DFT results

formula  space group  system  functional  remark  result
stibnite Sb2S3  Pnma, orthorhombic  Ge_Sb defect, on the 4c site with 5 S neighbours at a mean 2.70 Å, in the growth that favours it most, with chemical potentials relative to the elements of -0.14 eV for Ge and 0 eV for Sb  r2SCAN+rVV10 with HSE06 band edges  not checked against measurements  formation energy (charge +1, Fermi level at VBM) 0.04 eV; formation energy (charge 0, Fermi level at VBM) 0.92 eV; formation energy (charge -1, Fermi level at VBM) 1.39 eV; defect formation energy at mid-gap 0.47 eV
Zn4SeS3  P-43m, cubic  Ge_S defect, an ordered alloy, with the pure elements as reservoirs  HSE06  not checked against measurements  formation energy (charge -2, Fermi level at VBM) 8.88 eV
Mg3CdTe4  P-43m, cubic  B_i defect, an ordered alloy, in the growth that favours it most, with chemical potentials relative to the elements of 0 eV for B  r2SCAN+rVV10 with HSE06 band edges  a lower state may be missing; an unsure finite-size correction; not checked against measurements  formation energy (charge +3, Fermi level at VBM) 1.27 eV
Dy2O3  Ia-3  Rh on Dy's site, on the 8a site with 6 O neighbours at a mean 2.28 Å, in the growth that favours it most, with chemical potentials relative to the elements of 0 eV for Rh and -6.89 eV for Dy  r2SCAN with HSE06 band edges  an unsure finite-size correction; the guest's 4f shell is frozen; not checked against measurements  formation energy (charge -4, Fermi level at VBM) 19.56 eV
hafnon (HfSiO4)  -  As_i defect, in the growth that favours it most, with chemical potentials relative to the elements of 0 eV for As  r2SCAN with HSE06 band edges  a lower state may be missing; not checked against measurements  formation energy (charge -4, Fermi level at VBM) 30.25 eV; defect formation energy at mid-gap 8.42 eV
Al4Sb3As  P-43m, cubic  Pd_i defect, an ordered alloy, in the growth that favours it most, with chemical potentials relative to the elements of -1.36 eV for Pd  r2SCAN+rVV10 with HSE06 band edges  a lower state may be missing; the defect may not keep this charge in a larger cell; not checked against measurements  formation energy (charge -1, Fermi level at VBM) 3.58 eV
zinc-blende ZnSe  F-43m  Bi on Se's site, in the growth that favours it most, with chemical potentials relative to the elements of 0 eV for Bi and -1.7 eV for Se  r2SCAN with HSE06 band edges  not checked against measurements  formation energy (charge +2, Fermi level at VBM) 0.83 eV; formation energy (charge +1, Fermi level at VBM) 0.88 eV; formation energy (charge 0, Fermi level at VBM) 1.62 eV; formation energy (charge -1, Fermi level at VBM) 2.93 eV; defect formation energy at mid-gap 1.62 eV
zircon (ZrSiO4)  -  Ru_Si defect, in the growth that favours it most, with chemical potentials relative to the elements of -1.39 eV for Ru and -7.11 eV for Si  r2SCAN with HSE06 band edges  an unsure finite-size correction; not checked against measurements  formation energy (charge +4, Fermi level at VBM) -1.41 eV; formation energy (charge -4, Fermi level at VBM) 23.25 eV
MgZn3Se4  P-43m, cubic  Al_i defect, an ordered alloy, with the pure elements as reservoirs  HSE06  a lower state may be missing; the guest may have taken a host atom's site; not checked against measurements  formation energy (charge +1, Fermi level at VBM) 0.96 eV
MgO  -  Bi_Mg defect, in the growth that favours it most, with chemical potentials relative to the elements of 0 eV for Bi and -3.81 eV for Mg  r2SCAN with HSE06 band edges  not checked against measurements  formation energy (charge -2, Fermi level at VBM) 19.38 eV; formation energy (charge -3, Fermi level at VBM) 26.53 eV
Aurivillius-phase SrBi2Ta2O9  Cmc21, orthorhombic  Pt_Ta defect, in the growth that favours it most, with chemical potentials relative to the elements of -0.04 eV for Pt and -8.86 eV for Ta  r2SCAN with HSE06 band edges  an unsure finite-size correction; not checked against measurements  formation energy (charge +5, Fermi level at VBM) -1.93 eV
rock-salt PbSe  Fm-3m  Ag on Pb's site, in the growth that favours it most, with chemical potentials relative to the elements of -0.16 eV for Ag and -1.29 eV for Pb  r2SCAN+rVV10 with HSE06 band edges  not checked against measurements  formation energy (charge -1, Fermi level at VBM) 0.40 eV; defect formation energy at mid-gap 0.04 eV
luzonite-type Ga3AlAs4  -  Mn_Ga defect, an ordered alloy, in the growth that favours it most, with chemical potentials relative to the elements of -1.03 eV for Mn and -0.9 eV for Ga  r2SCAN with HSE06 band edges  not checked against measurements  formation energy (charge -1, Fermi level at VBM) 1.43 eV; defect formation energy at mid-gap 0.59 eV
Ga3AlP4  P-43m, cubic  Pt_Al defect, an ordered alloy, in the growth that favours it most, with chemical potentials relative to the elements of -1.29 eV for Pt and -0.95 eV for Al  r2SCAN with HSE06 band edges  a lower state may be missing; not checked against measurements  formation energy (charge 0, Fermi level at VBM) 2.78 eV; formation energy (charge -1, Fermi level at VBM) 3.76 eV; defect formation energy at mid-gap 2.61 eV
GaAl3P4  P-43m, cubic  Ge_P defect, an ordered alloy, in the growth that favours it most, with chemical potentials relative to the elements of 0 eV for Ge and -1.05 eV for P  r2SCAN with HSE06 band edges  not converged with the cell's size; not checked against measurements  formation energy (charge +2, Fermi level at VBM) 1.48 eV
2H-MoTe2  P63/mmc, hexagonal  N_i defect, in the growth that favours it most, with chemical potentials relative to the elements of -1.03 eV for N  r2SCAN+rVV10 with HSE06 band edges  not converged with the cell's size; a lower state may be missing; not checked against measurements  formation energy (charge -1, Fermi level at VBM) 3.96 eV